{"compound": "RbLiCl2", "space_group": "P4/nmm", "method": "DFT-LDA", "remark": "doubtful", "hole mass (harmonic mean over directions) [m_e]": 1.040}
{"compound": "Bi2SnTe", "space_group": "I-42d", "method": "HSE", "calculated band gap [eV]": 0.00}
{"compound": "In5GaAs6", "space_group": "P31m", "method": "AK13", "calculated band gap [eV]": 0.67}
{"compound": "AuBi3O6", "space_group": "P2/m", "method": "HSE", "volume [Å³/atom]": 15.5}
{"compound": "LaInSc2Te2", "space_group": "P4mm", "method": "PET-OMAD-S (machine-learned potential)", "highest zone-centre vibration of the computed cell [cm⁻¹]": 261.6}
{"compound": "LaIn2Ge2", "space_group": "P-3m1", "method": "MACE-MPA-0 (machine-learned potential)", "bulk modulus [GPa]": 55}
{"compound": "ordered Ga0.5Al0.5N", "space_group": "Cm", "method": "PBEsol on HSE06 bands+SOC", "electron mobility at 300 K (mean over directions) [cm²/(V s)]": 993.9, "hole mobility at 300 K (mean over directions) [cm²/(V s)]": 87.93, "measured": "Ga0.5Al0.5N (alloy, P63mc): electron mobility = 74 cm²/(V s) (film, 4.4e+18 carriers per cm³, n-type, Si-In co-doped); Ga0.5Al0.5N (alloy, wurtzite, P63mc): hole mobility = 2.7 cm²/(V s) (film, 2.2e+17 carriers per cm³, p-type, Mg-doped, on AlN/sapphire template)"}
{"compound": "Mg4LaAl3", "space_group": "P4/mmm", "method": "HSE", "calculated band gap [eV]": 0.00}
{"compound": "CoNiAgIr", "space_group": "Pmm2", "system": "under uniaxial strain of +0.5% in the [010] direction", "method": "vdW-DF-cx", "net magnetic moment [μB/atom]": 0.67}
{"compound": "BaY", "space_group": "P-6m2", "method": "BLYP", "density of states within about 0.2 eV of the Fermi level [states/eV per atom]": 1.922, "mean Fermi velocity [10⁵ m/s]": 2.060, "Drude plasma energy (mean over directions) [eV]": 2.817, "Drude plasma energy (in the basal plane) [eV]": 2.952, "Drude plasma energy (along c) [eV]": 2.528, "resistivity times mean free path, ρλ (mean over directions) [10⁻¹⁶ Ω m²]": 16.49}
{"compound": "Ga5Sb3Te3", "space_group": "Pmm2", "method": "HSE", "calculated band gap [eV]": 0.69}
{"compound": "MoSn2", "space_group": "I4/mcm", "method": "PET-OMAD-S (machine-learned potential)", "bulk modulus [GPa]": 125}
{"compound": "B5N3PAs", "space_group": "Imm2", "method": "revTPSS", "remark": "doubtful", "hole mass (harmonic mean over directions) [m_e]": 0.252}
{"compound": "In4GaPAs4", "space_group": "R3m", "method": "r²SCAN", "volume [Å³/atom]": 26.8}
{"compound": "eta-Hf3N2", "method": "GGA-PBEsol", "density of states within about 0.2 eV of the Fermi level [states/eV per atom]": 0.341}
{"compound": "Y2AlAg", "space_group": "Fm-3m", "method": "PET-OMAD-S (machine-learned potential)", "volume [Å³/atom]": 23.1}